Simulation summary

When MoO2F* dissociation to MoO2* + F* on O/Mo(110) with 10.7 O atoms/nm² (cell cross-section 1.12 nm^2) is calculated with RPBE//rev-vdW-DF2 (remark: the layer rearranges into a higher form than its reference, and a lower one may exist; the layer has a lower arrangement that the search missed; the barrier may be too high, as the path starts above the reactants' lowest state; the surface itself rearranges), the activation barrier from the adsorbed reactant is 2.58 eV and the reverse activation barrier from the separately adsorbed products is 1.55 eV.

When germanium on the nitrogen site in wurtzite gallium nitride in P63mc, No. 186 (charge -1, atom: N with 4 Ga at 1.91 to 1.97 Å, 3.3 Å from the defect) is calculated with PBEsol ΔSCF on r2SCAN geometries (remark: such values missed their lab check), the core-level N 1s binding-energy shift (relative to the perfect crystal) is -0.56 eV.

When the nitrogen–vacancy complex (N(O)–V(O)) in monoclinic hafnia in P21/c, No. 14 (charge -1, on the O site with 4 Hf at 2.14 to 2.25 Å, atom: O with 3 Hf at 2.02 to 2.15 Å and 1 N at 2.56 Å, 2.6 Å from the defect) is calculated with r2SCAN, the Bader charge of O (ground state) is -1.29 e and the change in the Bader charge of O (from the perfect crystal) is 0.00 e.

When a single Cu adatom on the W(110) surface whose outermost layer is one-quarter Co is calculated with transition-state theory on r2SCAN+rVV10 with PBEsol's prefactor (remark: not checked against measurements; the added element's arrangement is assumed), the rate per path of hopping in the easiest direction (25 °C) is 26000 s⁻¹, the rate per path of hopping in the easiest direction (100 °C) is 1e+06 s⁻¹, the rate per path of hopping in the easiest direction (250 °C) is 7e+07 s⁻¹ and the rate per path of hopping in the easiest direction (400 °C) is 7.3e+08 s⁻¹.

We ran HSE06 on r2SCAN geometries on an In atom (bonded to 6 O; 2.81 Å from the defect) at interstitial H (charge -1; as a hydroxyl; nearest metals In at 2.7 Å, In at 2.8 Å, In at 2.8 Å, In at 2.8 Å and In at 2.9 Å) in amorphous In-Zn oxide (In:Zn = 5:1) (remark: such values missed their lab check, which had only other elements; a learned potential made the glass; metals trap two of the electrons, and in HSE06 such forms are almost never as stable as charge +1; includes a lasting rearrangement of the glass) and found that its quadrupole coupling C_Q of ¹¹⁵In is 146 MHz.

We ran LC-ωPBE + transition-state theory with a kT/h prefactor on a near-interface N dangling bond back-bonded to three Ga for Si3N4 on polar GaN faces (0.8 Å into the GaN from interface 2, the N face, (000-1), of GaN against Si3N4, total charge 0, reaction: N• + H2 → N-H + H) (remark: one path at one site in one model; the released atom ends up bonded, not free; the reactants have a lower arrangement; not checked against measurements) and found that its log10 of the zero-point-corrected forward rate per second (at 125 °C) is 10.8 and its log10 of the zero-point-corrected forward rate per second (at 400 °C) is 11.9.

We ran PBEsol (partly with r2SCAN force constants) + T-matrix and Boltzmann transport on chlorine on the oxygen site in wurtzite beryllium oxide (q = +1, w/o free-carrier scattering, directional avg.) (remark: the same calculation in r2SCAN missed its lab check on dopants that give free carriers; the defect's scattering is probably a little low) and found that its threshold defect concentration (lowering the lattice thermal conductivity at 300 K by 10%) is 9.9e+18 cm⁻³ and its threshold defect concentration (lowering the lattice thermal conductivity at 300 K by 50%) is 1.3e+20 cm⁻³.

When interstitial N in beta-Si3N4 in P63/m (charge +1, on the N site with 3 Si at 1.73 Å, atom: Si with 5 N at 1.72 to 1.87 Å, 1.9 Å from the defect) is calculated with r2SCAN, the Bader charge of Si (ground state) is 3.12 e and the change in the Bader charge of Si (from the perfect crystal) is 0.04 e.

When CHNH* → HCN* + H* on the Si-terminated NiSi2(111) surface is calculated with r2SCAN+rVV10//rev-vdW-DF2 (remark: the same calculation in rev-vdW-DF2 missed its lab check), the activation barrier from the adsorbed reactant is 1.53 eV.

When Ta(CH3O)2* dissociation to Ta(CH3O)* + CH3O* on Al3Ta(110)-Al is calculated with RPBE//rev-vdW-DF2 (remark: the saddle has no imaginary mode on a rigid slab; an earlier saddle may be higher), the activation barrier from the adsorbed reactant is 0.75 eV.

When the reaction Ti(N(CH3)2)4(g) + 2 SiH3N(CH3)2(g) → TiSi2(s) + 6 CH3NCH2(g) + 6 H2(g) is calculated with RPBE//rev-vdW-DF2 (remark: this method missed its lab check, putting depositions too far uphill), the electronic reaction energy is 6.36 eV, the reaction free energy with each gas at 1 bar (200 °C) is -0.43 eV, the reaction free energy with each gas at 1 bar (300 °C) is -1.60 eV and the reaction free energy with each gas at 1 bar (400 °C) is -2.79 eV.

When the CH2CHCH/Ir(111) adsorption system is calculated with rev-vdW-DF2, the net Bader charge on the adsorbate is -0.27 e, the work function change on adsorption (one adsorbate per 1.03 nm²) is -0.63 eV and the highest harmonic wavenumber of the adsorbate is 3018 cm-1.